compound; space group; case; functional; volume [Å³/atom]
Ca0.75Sr1.25SiO4; P2_1/c; random alloy; r2SCAN; 13